DFT results

According to HISS, F on O's site in amorphous In-Ga-Zn oxide (In:Ga:Zn = 1:1:4) (remark: a learned potential made the glass; not checked against measurements; the sites that gave a value needn't be typical) has a standard deviation over sites of the Fermi level, counted upwards from the conduction band minimum, at which the ion takes two electrons and parts into a neutral O vacancy and a distant ion (charge +1) of 0.21 eV.